Computed values

Calculations on an O atom (bonded to 3 In and 1 Ga; 3.40 Å from the defect) at an O vacancy holding one H (charge +1; as H on metal; the missing O was bonded to 1 In, 1 Ga and 2 Zn; nearest metals Zn at 1.6 Å, In at 2.2 Å, Zn at 2.6 Å, Ga at 3.1 Å and In at 3.4 Å) in amorphous InGaZnO₄ quenched at 270 K/ps with LAK on r2SCAN geometries (remark: such values missed their lab check; a learned potential made the glass; includes a lasting rearrangement of the glass) yield a ¹⁷O quadrupolar coupling constant C_Q of 2.49 MHz.